Computed values

| Compound | Case | Functional | Remark | Transition level above valence band of Ge (0/-1) [eV] |
|---|---|---|---|---|
| near-interfacial V_O (N added) in GeO$_2$/Ge(001) | 0.4 angstroms inside the GeO$_2$ (amorphous) from interface 1 | HSE06 hybrid DFT | one site in one model; one charge is only metastable; this method missed its lab check | -0.03 |